When Cd4Hg2Se4TeS (space group Cm, no. 8) is calculated with PBEsol, the Hill-averaged shear modulus GH is 14.39 GPa, the E_Hill is 39.39 GPa, the frequency of the highest optical mode at Γ in the computed cell is 254.5 1/cm, the E_mix (ref. Cd2HgSe2Te and Cd2HgSe2S, both Cm) is 4.434 meV/atom, the Poisson's ratio (Hill) is 0.368 and the longitudinal sound velocity vl (polycrystalline) is 3.287 km s⁻¹.
When KLiSe (space group P4/nmm, no. 129) is calculated with PBEsol, the Hill-averaged shear modulus GH is 16.33 GPa, the E_Hill is 40.67 GPa, the elastic stiffness constant C11 is 53.87 GPa, the elastic stiffness constant C12 is 9.93 GPa and the elastic stiffness constant C13 is 18.08 GPa.
When Sc3N2 (space group R-3m, no. 166) is calculated with PET-OMat-S (machine-learned potential), the Hill-averaged shear modulus GH is 35.33 GPa, the E_Hill is 96.14 GPa, the elastic stiffness constant C11 is 265.4 GPa, the elastic stiffness constant C12 is 70.39 GPa, the elastic stiffness constant C13 is 36.65 GPa and the elastic stiffness constant C33 is 224.6 GPa.
We ran PET-MAD-S 1.6 (machine-learned potential) on Pb2CGe (space group P63mc) and found that its Hill-averaged shear modulus GH is 23.80 GPa, its E_Hill is 62.43 GPa, its elastic stiffness constant C11 is 83.46 GPa, its elastic stiffness constant C12 is 39.65 GPa, its elastic stiffness constant C13 is 37.67 GPa and its elastic stiffness constant C33 is 101.5 GPa.
When NaAu3TiS4 (space group P-43m) is calculated with PBEsol, the Hill-averaged shear modulus GH is 17.25 GPa, the E_Hill is 46.61 GPa, the elastic stiffness constant C11 is 84.60 GPa, the elastic stiffness constant C12 is 35.96 GPa and the elastic stiffness constant C44 is 13.67 GPa.
When MgScRh (space group I4mm) is calculated with PBEsol, the Hill-averaged shear modulus GH is 39.89 GPa, the E_Hill is 102.1 GPa, the elastic stiffness constant C11 is 147.6 GPa, the elastic stiffness constant C12 is 61.37 GPa, the elastic stiffness constant C13 is 62.46 GPa and the elastic stiffness constant C33 is 74.54 GPa.
We ran MACE-MPA-0+D3(BJ) (machine-learned potential) on CsLi2Sb (space group R-3m, no. 166) and found that its Hill-averaged shear modulus GH is 15.23 GPa, its E_Hill is 36.96 GPa, its elastic stiffness constant C11 is 69.79 GPa, its elastic stiffness constant C12 is 16.71 GPa, its elastic stiffness constant C13 is 0.87 GPa and its elastic stiffness constant C33 is 34.13 GPa.
When Pt2Zn2Si (space group P-3m1) is calculated with SevenNet-0 (machine-learned potential), the Hill-averaged shear modulus GH is 25.16 GPa, the E_Hill is 71.48 GPa, the elastic stiffness constant C11 is 191.2 GPa, the elastic stiffness constant C12 is 147.1 GPa, the elastic stiffness constant C13 is 131.8 GPa and the elastic stiffness constant C33 is 161.5 GPa.
When MgO2 (space group Pa-3) is calculated with PET-OMAD-S (machine-learned potential), the Hill-averaged shear modulus GH is 84.25 GPa, the E_Hill is 208.2 GPa, the elastic stiffness constant C11 is 241.4 GPa, the elastic stiffness constant C12 is 76.34 GPa, the elastic stiffness constant C44 is 85.42 GPa and the Poisson's ratio (Hill) is 0.236.
We ran SevenNet-0 (machine-learned potential) on Sc3CoAu2 (space group P4/mmm, no. 123) and found that its Hill-averaged shear modulus GH is 18.13 GPa, its E_Hill is 51.45 GPa, its elastic stiffness constant C11 is 124.8 GPa, its elastic stiffness constant C12 is 87.99 GPa, its elastic stiffness constant C13 is 100.1 GPa and its elastic stiffness constant C33 is 125.2 GPa.
When Cd5S3SeTe (space group R3m) is calculated with PBEsol, the Hill-averaged shear modulus GH is 15.49 GPa, the E_Hill is 42.40 GPa, the elastic stiffness constant C11 is 75.68 GPa, the elastic stiffness constant C12 is 45.58 GPa, the elastic stiffness constant C13 is 38.50 GPa and the elastic stiffness constant C33 is 86.05 GPa.
We ran PET-OMat-S (machine-learned potential) on HgCdSSe (space group P63mc) and found that its Hill-averaged shear modulus GH is 14.94 GPa, its E_Hill is 40.48 GPa, its elastic stiffness constant C11 is 67.06 GPa, its elastic stiffness constant C12 is 39.20 GPa, its elastic stiffness constant C13 is 31.69 GPa and its elastic stiffness constant C33 is 78.05 GPa.